compound; symmetry; system; functional; result; measured
Hf3ReS8; Pmm2; -; PBE+D3(BJ); "density ρ 6.732 g/cc; mean distance to the closest neighbouring atom 2.482 Å; unit cell dimension a 3.386 Å; cell length b 12.03 Å; cell length c 5.924 Å; mean distance between the hafnium site and the 6 closest atoms 2.537 Å"; -
BiSb3Se4Te2; Pm; ε_biax = +2.4% in the (001) plane, all other strains zero; PBE+D3; "strain-induced change in total energy 9.341 meV/atom; ⟨σ∥⟩ (tension positive) 1.997 GPa"; -
AuSn2; Fm-3m; -; MACE-MPA-0 (machine-learned potential); "VRH shear modulus G 13.52 GPa; Hill-averaged Young's modulus 38.05 GPa; C11 95.79 GPa; C12 53.95 GPa; C44 10.03 GPa"; AuSn2 (Pbca): Young's modulus 103 GPa (interfacial layer, nanoindentation)
Ge2As2Te5; P-3m1; +1% axial strain in the [11-20] direction; DFT-LDA; cell volume per atom 25.8 Å3/atom; -